Computed values

According to hybrid DFT (HSE06), Ga on Si's site near the interface of SiO2 on the polar faces of GaN (2.5 Å into the amorphous SiO2 from interface 1, the Ga face, (0001), of GaN against SiO2, at a site bonded to 4 O, Fermi level at the VBM of GaN, against α-Ga and Si) (remark: one site in one model; a hybrid's energy for a metal is a doubtful reference; not checked against measurements) has a defect formation energy in charge state -1 of 6.52 eV. According to DFT (r2SCAN), substitutional In on an Hf site near the amorphous HfO₂/amorphous In₂O₃ interface (5.4 Å into the amorphous HfO2 from interface 1, at a site bonded to 7 O, Fermi level at the VBM of amorphous In2O3, against tetragonal In and hcp Hf) (remark: one site in one model; includes a wider rearrangement of the stack; not checked against measurements) has a defect formation energy in charge state +1 of 7.38 eV. At the HISS level, interstitial H near the interface of SiO2 on Si(001) (model 2) (0.1 Å into the Si from interface 1, bonded to 2 Si at charge +1, bonded to 1 Si at charge -1, Fermi level at the VBM of Si, against H2 molecules) (remark: one site in one model; includes a wider rearrangement of the stack; its rebonding leaves an atom further out short of a bond; not checked against measurements) shows a defect formation energy in charge state 0 of 1.31 eV and a defect formation energy in charge state -1 of 2.30 eV. According to optB88-vdW//rev-vdW-DF2, CH₂CH₂I* on CH₂CHCH₂-precovered Ru(0001), 2.9 CH₂CHCH₂ nm⁻² (1.02 nm² cell) (remark: the same calculation in rev-vdW-DF2 missed its lab check on clean surfaces; an adsorbed state may be short-lived) has a ΔE_f (vs. CH₄(g), HI(g), H₂(g)) of 1.14 eV. According to RPBE//rev-vdW-DF2, cyclo[C(CH₃)N(CH₃)SiH₂N(CH₃)] on the Ni/Si-terminated NiSi (010) facet (axis convention b < a < c) (remark: the same calculation in rev-vdW-DF2 missed its lab check) has an E_form using CH₄, NH₃, SiH₄ and H₂ gases as references of 4.64 eV. At the rev-vdW-DF2 level, Mo(cyclo[CCHCHCHCH]) adsorbed on Mo/Si-terminated tetragonal MoSi2(110) (remark: this method missed its lab check) shows a formation energy (reference species: Mo(s), CH₄(g), H₂(g)) of 5.56 eV. According to hybrid DFT (HSE06), O_i defect in amorphous In-Ga-Zn oxide, cation ratio In:Ga:Zn = 5:1:3 (at a site where it rests at charge 0 as a peroxide ion, with O bonded to Zn at 2.03 Å, In at 2.18 Å, In at 2.65 Å, and O bonded to In at 2.10 Å, In at 2.16 Å, Fermi level at the conduction band minimum, against ½O2) (remark: a learned potential made the glass; not checked against measurements, and a related check on crystals missed; a single hole may be bound too weakly; one site in one model) has a formation energy in charge state -1 of 0.62 eV. At the r2SCAN+rVV10//rev-vdW-DF2 level, Hf(NH)Br₄(ads) on HfN(100) with Hf/N termination (remark: the same calculation in rev-vdW-DF2 missed its lab check) shows a formation energy w.r.t. Hf(s) + HBr(g) + NH₃(g) + H₂(g) of -12.30 eV. At the optB88-vdW//rev-vdW-DF2 level, AlCpCl adsorbed on Al/Ru-terminated RuAl(110) (remark: the same calculation in rev-vdW-DF2 missed its lab check; an adsorbate's ring lies on the surface, and has nearly left its metal; some starts fell apart, so it may be short-lived) shows a formation energy w.r.t. Al(s) + CH₄(g) + HCl(g) + H₂(g) of 1.90 eV. At the rev-vdW-DF2 level, Ni(EtCp) adsorbed on Al-terminated NiAl(100) (remark: this method missed its lab check) shows a formation energy (reference species: Ni(s), CH₄(g), H₂(g)) of 4.50 eV. At the rev-vdW-DF2 level, CHCHCCHCHCHCCH adsorbed on Rh(100) (remark: this method missed its lab check) shows a formation energy w.r.t. CH₄(g) + H₂(g) of 6.04 eV. At the optB88-vdW//rev-vdW-DF2 level, cyclo[CCCHCHCH] on D0₂₃ ZrAl₃(110) with Al termination (remark: the same calculation in rev-vdW-DF2 missed its lab check) shows a formation energy w.r.t. CH₄(g) + H₂(g) of 5.65 eV. At the rev-vdW-DF2 level, atomic H on CH₃-precovered (6.8 nm⁻²) Co/Si-terminated CoSi(100) (1.17 nm² cell) (remark: this method missed its lab check on clean surfaces) shows a formation energy w.r.t. H₂ gas of -0.26 eV and an adsorption energy penalty vs. the clean surface (positive = weaker binding) of -0.04 eV. At the rev-vdW-DF2 level, atomic H adsorbed on Al/Ir-terminated IrAl(110) precovered with 8.8 Cl per nm² (1.02 nm² cell) (remark: this method missed its lab check on clean surfaces; the surface itself rearranges) shows a formation energy w.r.t. H₂ gas of -0.15 eV and an adsorption energy penalty vs. the clean surface (positive = weaker binding) of 0.48 eV. At the hybrid DFT (HSE06) level, interstitial H near the interface of amorphous Al2O3 on ZnO(11-20) (5.5 Å into the ZnO from interface 1, bonded to 1 O at charge +1, bonded to 3 Zn at charge -1, Fermi level at the VBM of ZnO, against H2 molecules) (remark: one site in one model; not checked against measurements) shows a defect formation energy in charge state +1 of -1.66 eV, a defect formation energy in charge state 0 of 2.60 eV and a defect formation energy in charge state -1 of 4.65 eV. According to RPBE//rev-vdW-DF2, cyclo[CCCHCHCHCH]/C54-TiSi₂(131), Si/Ti termination, axes a < b < c (remark: the same calculation in rev-vdW-DF2 missed its lab check) has a formation energy w.r.t. CH₄(g) + H₂(g) of 7.70 eV. According to hybrid DFT (HSE06), O_i defect in amorphous In-Ga-Zn oxide, cation ratio In:Ga:Zn = 2:1:3 (at a site where it rests at charge 0 as a peroxide ion, with O bonded to Zn at 1.98 Å, Zn at 2.06 Å, Zn at 2.07 Å, and O bonded to Zn at 1.92 Å, In at 2.20 Å, Fermi level at the conduction band minimum, against ½O2) (remark: a learned potential made the glass; not checked against measurements, and a related check on crystals missed; a single hole may be bound too weakly; one site in one model) has a formation energy in charge state -1 of 0.22 eV. According to DFT (r2SCAN), near-interface V_O, a-Al₂O₃ on bixbyite In₂O₃(001) (3.1 Å into the amorphous Al2O3 from interface 2, at a site bonded to 3 Al, Fermi level at the VBM of bixbyite In2O3, against O2 molecules) (remark: one site in one model; not checked against measurements) has a defect formation energy in charge state +1 of 3.91 eV and a defect formation energy in charge state 0 of 6.44 eV. At the rev-vdW-DF2 level, cyclo[CCCHCHCHCH] adsorbed on Si-terminated tetragonal WSi2(112) precovered with 14.5 Si per nm² (1.24 nm² cell) (remark: this method missed its lab check on clean surfaces; the surface itself rearranges; an adsorbed state may be short-lived; the search may have missed a lower arrangement of the layer) shows a formation energy w.r.t. CH₄(g) + H₂(g) of 5.49 eV and an adsorption energy penalty vs. the clean surface (positive = weaker binding) of -0.90 eV. According to DFT (r2SCAN), C occupying one Si site near the interface between (1-100)-oriented 4H-SiC and its SiO₂ overlayer (5.8 Å into the amorphous SiO2 from interface 1, at a site bonded to 4 O, Fermi level at the VBM of 4H-SiC, against graphite and Si) (remark: one site in one model; includes a wider rearrangement of the stack; not converged with the cell's size; not checked against measurements) has a defect formation energy in charge state 0 of 7.56 eV. At the RPBE//rev-vdW-DF2 level, CH3NCH2CH(CH3)O adsorbed on Al/Cu-terminated θ-CuAl2(101) (remark: the same calculation in rev-vdW-DF2 missed its lab check) shows an E_form using CH₄, NH₃, H₂O and H₂ gases as references of 3.91 eV. According to DFT (r2SCAN), a near-interfacial V_Si center in a Si₂N₂O-on-Si(001) stack (5.0 Å into the Si from interface 2, at a site bonded to 4 Si, Fermi level at the VBM of Si, against Si) (remark: one site in one model; a nearby site is lower; a lower state of another sort isn't counted; its rebonding leaves an atom further out short of a bond; not converged with the cell's size; not checked against measurements) has a defect formation energy in charge state +1 of 3.38 eV. At the optB88-vdW//rev-vdW-DF2 level, CH₃CCH₃ on Al-terminated Ni₂Al₃(10-11) (remark: the same calculation in rev-vdW-DF2 missed its lab check) shows a formation energy w.r.t. CH₄(g) + H₂(g) of 1.53 eV. According to HISS, V_S near the a-Al₂O₃/1L-MoS₂ interface (1.5 Å into the monolayer MoS2 from interface 1, at a site bonded to 3 Mo, Fermi level at the VBM of monolayer MoS2, against orthorhombic S8) (remark: one site in one model; not checked against measurements) has a defect formation energy in charge state +1 of 3.11 eV, a defect formation energy in charge state 0 of 3.18 eV and a defect formation energy in charge state -2 of 6.29 eV.